First-principles data

formula, space group, case, functional, remark, result
rhombohedral PdSnF6, No. 148, "In at the Sn position (In_{Sn}), substitution level 1/4", GGA-PBEsol, -, density of states within about 0.4 eV of the Fermi level 0.511 states/eV per atom
4H-NbSe2, No. 187, "Zr at the Nb position (Zr_{Nb}) (site 3 of 3), substitution level 1/12", rVV10, -, density of states within about 0.4 eV of the Fermi level 0.749 states/eV per atom
hexagonal WMoIr3Co3, No. 187, -, optB88-vdW, -, density of states within about 0.4 eV of the Fermi level 0.789 states/eV per atom; spin polarisation near the Fermi level 2.37 %; largest spin moment on one atom 0.482 μB
tetragonal SrCuGa2Al, No. 119, "Ni at the Cu position (Ni_{Cu}), substitution level 1/5", GGA-PBEsol, -, density of states within about 0.4 eV of the Fermi level 0.412 states/eV per atom
tetragonal La5Ag2Zn, No. 140, "neutral La on the Ag site (La_{Ag}), supercell size: 32 atoms", r²SCAN+SOC, -, density of states within about 0.4 eV of the Fermi level 1.067 states/eV per atom
monoclinic Sc3AsTe, No. 11, "La at the Sc position (La_{Sc}) (12-fold site), substitution level 1/18", OFR2, -, density of states within about 0.4 eV of the Fermi level 0.809 states/eV per atom
tetragonal ScPd7As2, No. 139, -, N12, -, density of states within about 0.4 eV of the Fermi level 0.400 states/eV per atom
hexagonal ZrAgCu, No. 187, "neutral Zr-site vacancy (V_{Zr}), supercell size: 36 atoms", r²SCAN+SOC, -, density of states within about 0.4 eV of the Fermi level 0.657 states/eV per atom
hexagonal V3InC2, No. 194, -, r2SCAN meta-GGA, -, density of states within about 0.4 eV of the Fermi level 0.610 states/eV per atom
Pt5Cu3, P1, "neutral Pt vacancy (site 4 of 5), 24-atom cell", r2SCAN meta-GGA, -, density of states within about 0.4 eV of the Fermi level 0.831 states/eV per atom
monoclinic Y4GeBi2Te, No. 10, "As at the Te position (As_{Te}), substitution level 1/4", r2SCAN meta-GGA, -, density of states within about 0.4 eV of the Fermi level 0.199 states/eV per atom
cubic WSTe, No. 216, "Cl at the S position (Cl_{S}), substitution level 1/16", HSE06 hybrid DFT, "doubtful: the cells may differ in a second way, such as a distortion that only some of them made, so their differences needn't come from the stated change", density of states within about 0.4 eV of the Fermi level 0.437 states/eV per atom